Within r2SCAN+rVV10, a shorted capacitor of polar (Pca21) Hf0.5Zr0.5O2 (001) between V(110) electrodes (8 cation planes thick, ordered alloy, bcc V strained to fit the film, abrupt single-domain model, polarization counted from cubic fluorite, planes counted from the interface that the polarization points away from) (remark: not checked against measurements) is found to have a mean Bader charge per cation in cation plane 7 of 2.65 e and a mean Bader charge per cation in cation plane 8 of 2.07 e. the short-circuited ZrB2/wz-GaN/ZrB2 heterostructure (B-terminated electrodes, all layers (0001)-oriented) (8 cation planes thick, AlB2-type ZrB2 strained to fit the film, abrupt single-domain model, planes counted from the interface that the polarization points away from) was studied in r2SCAN+rVV10 (remark: not checked against measurements), where its mean Bader charge per cation in cation plane 7 equals 1.62 e and its mean Bader charge per cation in cation plane 8 equals 1.44 e. an MFM capacitor at V = 0 (film: Pca21 Hf0.5Zr0.5O2 (001), both electrodes: Mo (110)) (8 cation planes thick, ordered alloy, bcc Mo strained to fit the film, abrupt single-domain model, polarization counted from cubic fluorite, polarized from bottom to top, with one O vacancy between cation planes 7 and 8 from the bottom, on a site that is fourfold in the bulk, one per 79 Å², neutral cell, planes counted from the interface that the polarization points away from) was studied in r2SCAN+rVV10 (remark: not checked against measurements), where its mean Bader charge per cation in cation plane 7 equals 2.57 e and its mean Bader charge per cation in cation plane 8 equals 2.16 e. a ferroelectric orthorhombic (Pca2_1) HfO2 (001) film sandwiched between short-circuited NiO2-terminated LaNiO3(001) electrodes (8 cation planes thick, cubic perovskite LaNiO3 strained to fit the film, abrupt single-domain model, polarization counted from cubic fluorite, planes counted from the interface that the polarization points away from) was studied in r2SCAN+rVV10 (remark: not checked against measurements; the electrode is strained by up to 6.6%; an electrode reconstructed), where its mean Bader charge per cation in cation plane 7 equals 2.66 e and its mean Bader charge per cation in cation plane 8 equals 2.65 e. a shorted parallel-plate capacitor made of (0001)-oriented WZ Ga0.67Sc0.33N and (111)-oriented, tantalum-terminated TaN electrodes (8 cation planes thick, ordered alloy with zigzag chains of the rarer cation, rock-salt TaN strained to fit the film, single domain, planes counted from the interface that the polarization points away from) was studied in r2SCAN+rVV10 (remark: not checked against measurements; the electrode is strained by up to 6.5%; an interface reacted), where its mean Bader charge per cation in cation plane 7 equals 1.34 e and its mean Bader charge per cation in cation plane 8 equals 0.48 e. a short-circuited Au(111)/wurtzite AlN(0001)/Au(111) capacitor (8 cation planes thick, fcc Au strained to fit the film, abrupt single-domain model, planes counted from the interface that the polarization points away from) was studied in r2SCAN+rVV10 (remark: not checked against measurements; the electrode is strained by up to 6.6%), where its mean Bader charge per cation in cation plane 7 equals 2.41 e and its mean Bader charge per cation in cation plane 8 equals 2.33 e. Within r2SCAN+rVV10, a short-circuited Pt(111)/wurtzite Al0.67Sc0.33N(0001)/Pt(111) capacitor (8 cation planes thick, ordered alloy with zigzag chains of the rarer cation, fcc Pt strained to fit the film, abrupt single-domain model, with Al in place of all the outermost cations at its top interface, polarized away from the top interface, planes counted from the interface that the polarization points away from) (remark: not checked against measurements) is found to have a mean Bader charge per cation in cation plane 7 of 2.23 e and a mean Bader charge per cation in cation plane 8 of 2.18 e. a shorted capacitor of tetragonal (P4mm) PbTiO3 (001) between Pt(001) electrodes (17 cation planes thick, ending in PbO, at -3% biaxial strain, fcc Pt strained to fit the film, abrupt single-domain model, planes counted from the interface that the polarization points away from) was studied in r2SCAN+rVV10 (remark: not checked against measurements), where its mean Bader charge per cation in cation plane 7 equals 1.43 e, its mean Bader charge per cation in cation plane 8 equals 2.26 e, its mean Bader charge per cation in cation plane 9 equals 1.43 e, its mean Bader charge per cation in cation plane 10 equals 2.26 e, its mean Bader charge per cation in cation plane 11 equals 1.43 e and its mean Bader charge per cation in cation plane 12 equals 2.26 e.